First-principles data

## Au-Al-Zn compound AuAlZn (space group P4/nmm, tetragonal), m/n superlattice, m = 1, n = 1
LDA+SOC results
average DOS within approximately ±0.4 eV of the Fermi level: 0.345 states/eV per atom

## ScAlTe₂ (scandium aluminum telluride) (space group P-3m1, trigonal), m/n superlattice, m = 4, n = 4
r2SCAN results
average DOS within approximately ±0.4 eV of the Fermi level: 0.481 states/eV per atom

## Co-Ni-Cu-Al compound Co₂NiCuAl₄ (space group Pmm2, orthorhombic)
r2SCAN results
average DOS within approximately ±0.4 eV of the Fermi level: 0.392 states/eV per atom

## CoNiAlSi₂ (cobalt nickel aluminum silicide) (space group P2/c, monoclinic), m/n superlattice, m = 2, n = 2
HSEsol results
average DOS within approximately ±0.4 eV of the Fermi level: 0.153 states/eV per atom

## Y-Au-Cd compound YAuCd (space group P4/mmm, tetragonal)
r2SCAN results
average DOS within approximately ±0.4 eV of the Fermi level: 0.416 states/eV per atom

## Ta-Co compound TaCo₂ (space group Fd-3m, cubic)
HISS results
average DOS within approximately ±0.4 eV of the Fermi level: 0.635 states/eV per atom
spin polarization P close to the Fermi level: 4.57 %
maximum site-projected spin moment: 1.783 μ_B

## ZrNiGe (zirconium nickel germanide) (space group Pnma, orthorhombic)
PBEsol results
average DOS within approximately ±0.4 eV of the Fermi level: 0.482 states/eV per atom

## CoNiInSb (cobalt nickel indium antimonide) (space group Pmn2₁, orthorhombic)
PBEsol results
average DOS within approximately ±0.4 eV of the Fermi level: 0.694 states/eV per atom

## Mo₂W₂Ir₂PtAg (space group Pmm2, orthorhombic), m/n superlattice, m = 1, n = 1
vdW-DF-C09 results
average DOS within approximately ±0.4 eV of the Fermi level: 0.580 states/eV per atom

## Sc-Ru-Co compound Sc₄RuCo (space group I422, tetragonal)
HISS results
average DOS within approximately ±0.4 eV of the Fermi level: 0.635 states/eV per atom

## Pt-Cu compound PtCu₃ (space group R-3m, rhombohedral)
OFR2 results
average DOS within approximately ±0.4 eV of the Fermi level: 0.346 states/eV per atom

## Hf4IrNi2Zn (space group R-3m)
r2SCAN results
average DOS within approximately ±0.4 eV of the Fermi level: 0.599 states/eV per atom

## LaAuInGa2 (space group Imm2)
vdW-DF results
average DOS within approximately ±0.4 eV of the Fermi level: 0.331 states/eV per atom

## CaLaCu₂Si₄ (calcium lanthanum copper silicide) (space group Amm2, orthorhombic)
WC results
average DOS within approximately ±0.4 eV of the Fermi level: 0.318 states/eV per atom

## Ba₂ZrNbO₆ (barium zirconium niobium oxide) (space group P4/mmm, tetragonal), m/n superlattice, m = 1, n = 1
LDA results
average DOS within approximately ±0.4 eV of the Fermi level: 0.239 states/eV per atom

## Mg-Ag-In compound Mg₂Ag₃In (space group P-3m1, trigonal)
PBEsol results
average DOS within approximately ±0.4 eV of the Fermi level: 0.224 states/eV per atom